Simulation summary

crystal; symmetry; case; method; remark; change in the rigid work of separation per Se atom (from the pure crystal's) [eV]; peak traction (in rigid separation, estimated at r2SCAN's peak opening) [GPa]; relative change in the peak traction (from the pure crystal's, estimated at r2SCAN's peak opening) [%]
Ru (elemental ruthenium); No. 194; brittle cleavage along a (0001) sheet of Se solutes occupying Ru lattice sites, 3.95 Se atoms/nm² (1 per 4 primitive surface cells), charge-neutral supercell, cleaved between atomic layers 2.13 Å apart; PBEsol on rescaled r2SCAN geometries; not checked against measurements; -2.43; 31.8; -24.4